transition-state theory on r2SCAN+rVV10 run on methylated amorphous SiO2 with 2.8 Si-CH3/nm² and 1.4 OH/nm² (model of SiOCH), reaction OH* + imidazole → N2C3H3* + H2O, 1.45 nm² cell, gas at 10 Pa (remark: this method missed its lab check on sticking probabilities; one patch of a glass that a learned potential made; the slab may have a lower form) finished: Arrhenius activation energy of the reaction from the adsorbed state (250 °C) = 2.30 eV, log10 of the prefactor of the reaction from the adsorbed state in s⁻¹ (250 °C) = 12.9, log10 of the rate constant of the reaction from the adsorbed state in s⁻¹ (250 °C) = -9.3, log10 of the reverse rate constant in s⁻¹ (250 °C) = -1.2, log10 of the reaction probability per collision (250 °C) = -17.3
transition-state theory on HSE06-D3(BJ)//r2SCAN+rVV10 run on amorphous Si3N4 with 4.3 NH2 and 4.3 NH per nm², reaction N-H* + Hf(NMe2)4 → N-Hf(NMe2)3* + HNMe2 (Hf(NMe2)4 = tetrakis(dimethylamido)hafnium) at a full inhibitor layer of HCOOH (bound by HCOOH + NH2* → CHO2* + NH3; 4.3 per nm²), less one molecule per cell,, 1.16 nm² cell, gas at 10 Pa (remark: not checked against measurements; an unconfirmed saddle; its edge-sharing tetrahedra may be unusually reactive; one patch of a glass that a learned potential made; the slab has a lower form; with estimated vibrations) finished: Arrhenius activation energy of the reaction from the adsorbed state (250 °C) = 0.77 eV, log10 of the rate constant of the reaction from the adsorbed state in s⁻¹ (250 °C) = 5.7, log10 of the reverse rate constant in s⁻¹ (250 °C) = 7.6, log10 of the reaction probability per collision (250 °C) = -6.7